DFT results

Compound, Symmetry, Case, Theory, ħω_p (Drude) [eV]
KCu4As, Cmcm, -, "r2SCAN+rVV10, from the optical spectrum", 3.81
K3F2, P-3m1, -, "r2SCAN+rVV10, from the optical spectrum", 2.48
half-Heusler MgAuSn, -, -, "r2SCAN, from the optical spectrum", 6.76
HfTa15O35, Amm2, "wavelength: 633, thickness: 10", "r2SCAN, from the optical spectrum", 3.67
SrPt2Sb2, P4/nmm, -, "r2SCAN, from the optical spectrum", 4.22
MgHgCd, Amm2, -, "r2SCAN, from the optical spectrum", 6.80
KCu2Hg4, P4/mmm, -, "r2SCAN+rVV10, from the optical spectrum", 6.76
AgSb6PTe2, R-3m, -, "r2SCAN, from the optical spectrum", 4.51
Li2PtSb, F-43m, "wavelength: 800, thickness: 10", "PBEsol, from the optical spectrum", 6.11
ordered SrMg1.5Zn0.5, P63/mmc, -, "r2SCAN, from the optical spectrum", 3.32
NeHfCl3, P63/mmc, -, "r2SCAN+rVV10, from the optical spectrum", 2.61
CaLu3Pd4, Im-3m, "wavelength: 633, thickness: 10", "PBEsol, from the optical spectrum", 6.15